Computed values

Q: What does HSE06 hybrid DFT give for Ru_Hf in m-HfO2 (charge +1, spin 3/2, about C1 symmetry, nucleus: Ru with 6 O at 1.87 to 2.06 Å, part of the defect and with the most spin) (remark: not checked against measurements)?
A: The C_Q(¹⁰¹Ru) is 58.3 MHz and the asymmetry parameter of the electric-field-gradient (EFG) tensor is 0.03.